{"compound": "Ge1 Pt4 Si2 Sn1 Zr4", "space_group": "Pm", "system": "ε_[001] = +2.4%, uniaxial", "method": "PBEsol", "remark": "doubtful", "mean electron mass [m_e]": 1.08}
{"compound": "BrI", "space_group": "Cmcm", "system": "-3% biaxial strain in the (001) plane", "method": "rSCAN", "mean electron mass [m_e]": 0.85}
{"compound": "cesium lead iodide dibromide", "space_group": "Cmc21", "method": "optPBE-vdW", "mean electron mass [m_e]": 0.52}
{"compound": "C7H7ClN2O", "space_group": "P-1", "method": "LDA", "remark": "doubtful", "mean electron mass [m_e]": 2.53}
{"compound": "O6 Pd2 Se1 Te1", "space_group": "Cm", "system": "ε_[010] = +2%, uniaxial", "method": "rVV10", "remark": "doubtful", "mean electron mass [m_e]": 1.52}
{"compound": "Cd1 Ge1 O6 Te1", "space_group": "P312", "method": "PBEsol", "mean electron mass [m_e]": 0.25}
{"compound": "ScSb5Te9", "space_group": "P3m1", "method": "LDA", "remark": "doubtful: the gap is so narrow that the bands may be inverted", "mean electron mass [m_e]": 0.15}
{"compound": "Li2HgGeS2Se2", "space_group": "Fmm2", "method": "PBEsol", "mean electron mass [m_e]": 0.17}